DFT results

We ran r²SCAN+rVV10 on the reaction O-[C6H15Si]* + MoCl5 → O-MoCl4* + [C6H15Si]Cl at a full inhibitor layer of (tert-butyl)(dimethylamino)dimethylsilane (bound by SiMe2(tBu)(NMe2) + H* → SiC6H15* + C2H7N; 2.1 per nm²) on amorphous SiO2 with 4.1 OH per nm² (1.45 nm² cell) (remark: not checked against measurements; one patch of a glass that a learned potential made; the slab has a lower form) and found that its reaction energy (from the separated reactants to the adsorbed products) is 1.21 eV and its reaction energy (from the separated reactants to the separated products) is 0.14 eV.